Computed values

Within DFT-r2SCAN, BaWAs3 (C2/m) (at 1.5 GPa) is found to have a d_max from As to its first coordination shell of 2.558 Å and a ΔV/V0 of -3.293 %.

Hg5Se4Te (No. 160) was studied in AM05 (remark: doubtful: it includes the strain energy of another functional's geometry), where its formation energy from the elements equals -0.21 eV atom⁻¹.

CHf2Zr (No. 12) was studied in DFT-PBEsol, where its cell volume per atom equals 18.0 Å^3/atom.

Se2TlY (No. 194) ((0001) plane strained biaxially by -1%) was studied in DFT-r2SCAN, where its lattice parameter along the a axis equals 4.118 Å, its lattice parameter c equals 15.67 Å, its density equals 6.514 g/cc, its average nearest-neighbor distance ⟨dNN⟩ equals 2.980 Å, its distance from yttrium to the closest atom in its first coordination shell equals 2.868 Å and its d_max from Y to its first coordination shell equals 2.868 Å. In the lab, unstrained Se2TlY (monoclinic) shows a density of 6.34 g/cm³ (X-ray).

HgMgTe2 (No. 115) was studied in DFT-HSE06, where its ΔH_mix relative to HgTe (F-43m) and MgTe (F-43m) equals 9.039 meV/atom.

SiTaZr (No. 129) was studied in DFT-r2SCAN, where its formation energy from the elements equals -0.76 eV atom⁻¹.

Within DFT-PBEsol, HgSeSn3Te3 (No. 38) is found to have a cell volume per atom of 29.5 Å^3/atom.

Ag3Pt2Sr (No. 191) was studied in DFT-HSE06 (remark: without LO-TO splitting), where its ω_max(Γ) equals 219 1/cm.

Within DFT-r2SCAN, ZrWTiN2 (Cc) (remark: doubtful) is found to have an electron-phonon coupling constant λ of 0.295 and an electron mean free path λ (300 K) of 4.893 nm.

AgTi2 (No. 139) was studied in HSE12s, where its theoretical band gap equals 0.00 eV.

LuCuIn3 (I4mm) was studied in PET-MAD-S 1.6 (machine-learned potential), where its Hill-averaged shear modulus GH equals 26.38 GPa, its aggregate Young's modulus Y (VRH) equals 70.53 GPa, its single-crystal elastic constant C11 equals 109.8 GPa, its single-crystal elastic constant C12 equals 55.05 GPa, its single-crystal elastic constant C13 equals 52.47 GPa and its single-crystal elastic constant C33 equals 108.5 GPa.

AuPtY2 (No. 225) was studied in DFT (LDA), where its N(E) within ~0.2 eV of EF equals 0.674 states/eV per atom and its average electron speed at the Fermi level equals 5.658 10⁵ m/s.